{"formula": "Ti₅NiN", "sg": "C2/m", "xc": "r2SCAN", "formation energy from the elements [eV/atom]": -0.7}
{"formula": "Mg₂(CH₂O₂N)(BO₃)", "sg": "Ama2", "xc": "r²SCAN, of the electrons alone, at long wavelengths", "refractive index n": 1.451, "double refraction": 0.089}
{"formula": "Bi₂ZnTiO₆", "sg": "P2", "xc": "G0W0 with spin-orbit coupling", "calculated electronic band gap [eV]": 4.5}
{"formula": "Sc2Cr3O12", "sg": "P-3", "xc": "r2SCAN", "volume [Å³/atom]": 10}
{"formula": "CuVF₄", "sg": "P2₁/c", "xc": "r²SCAN+U", "remark": "the magnetic order is undecided", "net spin moment [Bohr magnetons per atom]": 0.3}
{"formula": "FeF₃", "sg": "Pnma", "xc": "r²SCAN+U", "net spin moment [Bohr magnetons per atom]": 0.0}
{"formula": "SbAs₃Te₆", "sg": "P2₁/m", "xc": "HSE06, with r²SCAN's spin-orbit correction", "calculated band gap Eg in the photovoltaic cell [eV]": 0.59}
{"formula": "Fe₂O(SO₄)₂·8H₂O", "sg": "P-1", "xc": "r²SCAN+U+rVV10", "G-modulus [GPa]": 11, "Young's modulus [GPa]": 29}
{"formula": "RbScS₂", "sg": "R-3m", "xc": "derived from the RPA on formation and cohesion (on r²SCAN's orbitals)", "gravimetric heat of formation (RPA, exothermic positive) [kJ/g]": 3.983}
{"formula": "Ti2RuO5", "sg": "P21/c", "xc": "r²SCAN+U", "formation energy from the elements [eV/atom]": -2.6}
{"formula": "Nb₃MnP₄", "sg": "P-6m2", "xc": "r²SCAN+rVV10", "formation energy from the elements [eV/atom]": -1.0}
{"formula": "La₂Fe₃Si₄", "sg": "Cmcm", "case": "non-spin-polarized", "xc": "r2SCAN", "volume [Å³/atom]": 17}
{"formula": "ZrTi₂Ni₃As", "sg": "P4/nmm", "xc": "r2SCAN", "theoretical density [g/cm3]": 7.29, "signed distance to the hull of all other phases (positive above) [meV atom⁻¹]": 169, "crystal binding energy relative to isolated atoms [eV/atom]": 5.12, "total density of states (TDOS) at EF [per eV per atom]": 0.56}
{"formula": "Sn₃S₅", "sg": "P6₃/mmc", "xc": "r²SCAN+rVV10", "net spin moment [Bohr magnetons per atom]": 0.0}
{"formula": "Sn₂VO₆", "sg": "Pbcn", "xc": "r²SCAN+U+rVV10", "formation energy from the elements [eV/atom]": -2.1}
{"formula": "Y₂ScZrO₅N", "sg": "R3m", "xc": "HSE06", "calculated minimum direct energy gap [eV]": 3.27}